{"formula": "InGaAlSb3", "sg": "Pmm2, #25", "xc": "LDA", "calculated gap between the highest occupied and lowest unoccupied levels [eV]": 0.117}
{"formula": "2H-WSe2", "case": "neutral vacancy on the Se sublattice (V_Se), biaxially strained by +0.8% in the (0001) plane, cell of 24 atoms", "xc": "GFN1-xTB (tight binding)", "calculated gap between the highest occupied and lowest unoccupied levels [eV]": 0.150}